{"compound": "YPtAuZn", "space_group": "F-43m", "method": "r2SCAN+rVV10", "cell volume per atom [Å³/atom]": 18.4}
{"compound": "Na2Mn2S3", "space_group": "C2/c", "method": "r2SCAN", "cell volume per atom [Å³/atom]": 21.1}
{"compound": "Ca4SnO5", "space_group": "P21/c", "method": "r2SCAN", "cell volume per atom [Å³/atom]": 15.5}
{"compound": "MoAu5P4", "space_group": "P-1", "method": "r2SCAN+rVV10", "cell volume per atom [Å³/atom]": 17.0}
{"compound": "Y4O5", "space_group": "Pbca", "method": "r2SCAN+rVV10", "cell volume per atom [Å³/atom]": 16.7}
{"compound": "FePt2Cr2Te4", "space_group": "P3m1", "method": "r2SCAN", "cell volume per atom [Å³/atom]": 24.8}
{"compound": "HfO(C2O4)", "space_group": "I-4m2", "method": "r2SCAN+rVV10", "cell volume per atom [Å³/atom]": 11.2}
{"compound": "Sr3Ni8B8", "space_group": "C2/m", "method": "r2SCAN", "cell volume per atom [Å³/atom]": 15.7}
{"compound": "Na2TcPb", "space_group": "Pbcm", "method": "r2SCAN", "cell volume per atom [Å³/atom]": 25.8}
{"compound": "Cu2TaO4", "space_group": "Pnma", "method": "r2SCAN+rVV10", "cell volume per atom [Å³/atom]": 10.9}
{"compound": "KCuMnS2", "space_group": "I-4m2", "method": "r2SCAN", "cell volume per atom [Å³/atom]": 20.4}
{"compound": "TmSc3O6", "space_group": "F-43m", "method": "r2SCAN", "cell volume per atom [Å³/atom]": 12.6}
{"compound": "Mn3Fe5B4", "space_group": "Cmmm", "method": "r2SCAN", "cell volume per atom [Å³/atom]": 9.3}
{"compound": "Gd3Nb4O3", "space_group": "Cm", "method": "r2SCAN", "cell volume per atom [Å³/atom]": 18.0}
{"compound": "BiIrO3", "space_group": "Pn-3", "method": "r2SCAN+rVV10", "cell volume per atom [Å³/atom]": 13.0}
{"compound": "Nb2Cr4C3", "space_group": "P4/mmm", "method": "r2SCAN", "cell volume per atom [Å³/atom]": 12.0}